Simulation summary

| formula | system | method | remark | core-level Hf 4f7/2 binding energy (from the vacuum level of the adsorbate-free surface, calibrated to one measured line) [eV] |
|---|---|---|---|---|
| amorphous HfO2 with 6.7 OH per nm² | surface Hf atom (bonded to 5 O, and to O of the adsorbate; 2.9 Å below the adsorbate-free surface's top heavy atom) beside intact adsorbed Ti(OMe)4, coverage 0.84 per nm² | HSE06 ΔSCF on r2SCAN+rVV10 geometries | its lab check passed, but had no case like this; one small patch, and a learned potential made the glass; its calibration, in a metal, may not carry over; a bond of the surface opens; less sure for a transition metal in a compound | 20.84 |